Computed values

| compound | space group | functional | remark | excess enthalpy over a mechanical mixture of I41/amd CdAl2S4 and I41/amd CdAl2Se4 [meV per atom] |
|---|---|---|---|---|
| monoclinic Al4Cd2Se5S3 | Cm | PBE+D3(BJ) | doubtful: it includes the strain energy of another functional's geometry | 12.69 |